Computed values

We ran PET-OMAD-S (machine-learned potential) on Rh$_3$Pt$_5$ [I4/mmm, tetragonal] and found that its Voigt–Reuss–Hill shear modulus is 105.8 GPa, its isotropic Young's modulus in the Voigt–Reuss–Hill (VRH) scheme is 280.4 GPa, its highest Γ-point phonon frequency of the simulation cell is 220.3 cm-1, its enthalpy of mixing ΔH$_{mix}$ with respect to pure Fm$\bar{3}$m rhodium and Fm$\bar{3}$m platinum is -21.60 meV/atom, its ν$_{VRH}$ is 0.325 and its aggregate compressional wave velocity V$_P$ is 4.698 km/s.